DFT results

- YSc3Ni4 [R-3m, No. 166]: r2SCAN density of states at the Fermi level 0.64 per eV per atom